Formula & Space group & System & Theory & Remark & Result \\
\hline
amorphous Ta2O5 with 4.7 OH per nm² & - & reaction O-H* + AlEt3 → O-AlEt2* + C2H6 (first ligand exchange), 1.27 nm² cell & r²SCAN+rVV10 & one patch of a glass that a learned potential made & d(H–C) at the TS (bond formed) 1.53 Å; d(Al–O) at the TS (bond formed) 1.85 Å; transition-state interatomic distance of the O–H bond broken in the reaction 1.15 Å; transition-state interatomic distance of the Al–C bond broken in the reaction 2.11 Å; lower bound on the imaginary vibrational wavenumber of the transition state 635 cm-1 \\
anatase TiO$_{2}$ supercell of 16 formula units with 1 Ti replaced by Ca and 1 O vacancy & - & configuration: lowest-energy found, stress: none, space group: Pm & r²SCAN+rVV10 & not checked against measurements; functionals give different space groups & effective coordination number of Ca 5.4; Δr$_{max}$(Ca) from the ideal site 0.07 Å; Δr$_{max}$(O) from the ideal site 0.59 Å \\
monoclinic HfO2 & P21/c & Nb on Hf's site next to a vacancy of O, on the O site with 3 Hf neighbours at a mean 2.08 Å, net spin 1 μB at charge +2 and 0 μB at charge +1 & DFT-HSE06 & a lower electronic state was found; the host also self-traps holes; such barriers missed their lab check, and real ones can be far lower & hole capture barrier E$_{b}$ (classical, CCD, initial charge state q = +1) 1.63 eV; Marcus barrier height for hole trapping at the defect with charge +1 1.55 eV \\
the gas-phase ion-pair formation e⁻ + MoO(NMe2) → MoO⁺ + NMe2⁻ + e⁻ & - & - & PBE0-D3(BJ)//ωB97X-D3(BJ) & not checked against measurements; a ground state's spin is unsure & thermodynamic threshold energy at 0 K 10.75 eV \\
Al2O3 on Al0.25Ga0.75N(0001) & - & Al atom (bonded to 3 O at 1.71 to 2.20 Å and 1 N at 1.90 Å; 2.5 Å from the defect's centre; 1.0 Å into the amorphous Al2O3 from the interface at the N face (000-1) of Al0.25Ga0.75N) at an O vacancy (charge +2; 1.1 Å into the amorphous Al2O3 from the interface at the N face (000-1) of Al0.25Ga0.75N) in a stack & DFT-HSE06 & one small model of the interface; the glass has partly ordered; includes a wider rearrangement of the stack & ground-state intrinsic atomic orbital (IAO) charge on the aluminum atom 1.30 e \\
one F-for-Si substitution 2.5 Å deep in tetragonal MoSi$_{2}$(112) with Si termination & - & - & rev-vdW-DF2 & - & perpendicular height of fluorine measured from the outermost atoms of the clean surface -2.87 Å; F displacement from the ideal lattice site 0.55 Å; F–Mo NN distance 2.15 Å; F–Si NN distance 2.45 Å; Bader charge of the fluorine atom -0.76 e; max. host atom displacement 0.52 Å \\
monoclinic (P21/c) ZrO2 with N on 3.12% of the anion sites and H on 3.12% of the anion sites & - & stress-free, Zr32O60N2H2 cell & DFT-HSE06 & not checked against measurements & pseudocubic lattice parameter, shortest axis 5.158 Å; intermediate pseudocubic lattice parameter 5.194 Å; largest pseudocubic lattice parameter 5.321 Å \\
ScRuSi & Pnma & - & DFT-PBEsol & not checked against measurements & electron-phonon coupling strength λ 0.589; transport electron-phonon coupling constant λ$_{tr}$ along a 0.600; electron–phonon transport coupling parameter λ$_{tr}$ for current along b 0.609; λ$_{tr}$ along the c axis 0.609; logarithmically averaged phonon energy ħω_log 18.6 meV \\